First-principles data

Compound, Theory, Remark, Reaction energy from total electronic energies [eV], "Free energy of reaction, ΔG_r, at 200 °C and a partial pressure of 1 bar for each gas [eV]", "Free energy of reaction, ΔG_r, at 300 °C and a partial pressure of 1 bar for each gas [eV]", "Free energy of reaction, ΔG_r, at 400 °C and a partial pressure of 1 bar for each gas [eV]"
reaction Mo((CH3)3CN)2(N(CH3)2)2(g) + 2 BH3(g) → Mo(s) + 2 BH2N(CH3)2(g) + 8/3 CH3CHCH2(g) + 2 H2(g) + N2(g), optB88-vdW//rev-vdW-DF2, "this method missed its lab check, putting depositions too far uphill", -0.70, -4.38, -5.07, -5.75